First-principles data

| Crystal | Space group | Method | Average volume per atom [Å3/atom] |
|---|---|---|---|
| monoclinic scandium hafnium nitride (Sc2Hf2N3) | C2/m, No. 12 | r2SCAN+rVV10 | 13 |